Simulation summary

Task: estimate the r2SCAN+rVV10 result for TmCoO3 (space group Pnma).
Answer: density 9.30 g/cm³ and energy above competing phases -27 meV/atom

Task: estimate the r²SCAN result for Ti2ZnC (space group P63/mmc).
Answer: density 5.25 g/cm³, energy above competing phases 62 meV/atom, cohesive energy 5.23 eV/atom and states at Fermi level 0.51 per eV per atom

Q: What does r²SCAN give for VSi15N32 (space group R-3)?
A: The density is 4.30 g/cm³, the energy above competing phases is 415 meV/atom and the cohesive energy is 5.33 eV/atom.

Task: estimate the r²SCAN result for Sc5AsSe5 (space group C2/m).
Answer: bulk modulus 75 GPa